Calculated properties

monoclinic Co₃NiGeSi₃ (space group Pm)
functional: r2SCAN meta-GGA
energy of formation: -0.4 eV per atom

Cu4AuAgSn4 (space group Pm)
functional: vdW-DF-cx
remark: doubtful: it includes the strain energy of another functional's geometry
energy of formation: 0.0 eV per atom

trigonal Zn₃SiS (space group P3m1)
functional: DFT-LDA
density of states within about 0.2 eV of the Fermi level: 0.165 states/eV per atom

La2Mn3Ir3Ge4 (space group P2/m)
functional: r2SCAN meta-GGA
remark: doubtful: it includes the strain energy of another functional's geometry
energy of formation: -0.5 eV per atom

cubic Cs₃Sb, at 1 GPa
functional: DFT (PBE)
hole mass (harmonic mean over directions): 0.590 m_e

monoclinic Ga₂Al₂NP₃ (space group Cm)
functional: DFT (PBE)
energy of formation: -0.5 eV per atom

Ti3Hf2C2N3 (space group Cm), -4.5% biaxial strain in the (010) plane, other dimensions held
functional: DFT (PBEsol)
density of states within about 0.2 eV of the Fermi level: 0.281 states/eV per atom
energy relative to the unstrained cell: 99.44 meV/atom
mean in-plane stress, positive in tension: -37.22 GPa

2H-WS₂ (space group P6₃/mmc), +1.5% isotropic strain within the (0001) plane
functional: rVV10
lowest optical phonon at the zone centre (negative if imaginary): 23.51 cm⁻¹

spinel ZnSc₂O₄
functional: SevenNet-l3i5 (machine-learned potential)
remark: without LO-TO splitting
top optical phonon: 582 cm⁻¹

trigonal NiAl₂ (space group P3̄m1), +0.5% isotropic strain within the (0001) plane
functional: DFT (PBEsol)
volume: 14 Å³ per atom

orthorhombic HfTiN (space group Cmmm), ε_[010] = -1.2%, uniaxial
functional: DFT (PBEsol)
lattice constant a: 6.977 Å
lattice constant b: 7.382 Å
lattice constant c: 3.128 Å
density: 9.909 g/cm³
mean distance to the nearest neighbour: 2.115 Å
shortest distance from Ti to its first shell of neighbours: 2.093 Å

Cu
functional: PW91
density of states within about 0.2 eV of the Fermi level: 0.295 states/eV per atom
mean Fermi velocity: 11.01 10⁵ m/s

orthorhombic PdSn, +1% isotropic strain within the (010) plane
functional: DFT (PBEsol)
density of states within about 0.2 eV of the Fermi level: 0.241 states/eV per atom
energy relative to the unstrained cell: 0.886 meV/atom
mean in-plane stress, positive in tension: 0.553 GPa

orthorhombic ZrGe₂O (space group Cmmm)
functional: DFT (PBEsol)
volume: 16 Å³ per atom

tetragonal NbMoC (space group P4/nmm)
functional: r2SCAN meta-GGA
energy of formation: -0.5 eV per atom

WTeO6 (space group P4mm)
functional: r2SCAN meta-GGA
energy of formation: -1.6 eV per atom